Calculations on tetragonal Ag2Rh5 (space group I4/mmm) (+1% uniaxial strain parallel to [001]) with r2SCAN meta-GGA (remark: without LO-TO splitting) yield a highest Γ-point phonon frequency of 229 cm⁻¹.

Calculations on hexagonal CuPSr (space group P63/mmc) (keeping the BaCuP lattice) with optB88-vdW (remark: without LO-TO splitting) yield a highest Γ-point phonon frequency of 208 cm⁻¹.

Calculations on orthorhombic CdInPt2 (space group Pmm2) with HSE06 hybrid DFT (remark: without LO-TO splitting) yield a highest Γ-point phonon frequency of 173 cm⁻¹.

Calculations on trigonal ScYZr (space group P3m1) with SevenNet-l3i5 (machine-learned potential) (remark: without LO-TO splitting) yield a highest Γ-point phonon frequency of 225 cm⁻¹.

With HSE06 hybrid DFT, we obtain for cubic Ag3Pt (space group Pm-3m) (+3% uniaxial strain parallel to [111]) (remark: doubtful: differences from other cells or methods may come from unequal k-meshes, smearings or other settings; without LO-TO splitting) a highest Γ-point phonon frequency of 173 cm⁻¹.

Calculations on tetragonal AgCuPS4 (space group I-4) (-4.5% (001) biaxial strain) with DFT (PBEsol) (remark: without LO-TO splitting) yield a highest Γ-point phonon frequency of 517 cm⁻¹.

With HSE06 hybrid DFT, we obtain for D022 Pt3V (space group I4/mmm) (+1% (100) biaxial strain) (remark: without LO-TO splitting) a highest Γ-point phonon frequency of 210 cm⁻¹.

Calculations on hexagonal dipotassium diselenide (space group P63/mmc) (keeping the KTe lattice) with optPBE-vdW (remark: without LO-TO splitting) yield a highest Γ-point phonon frequency of 228 cm⁻¹.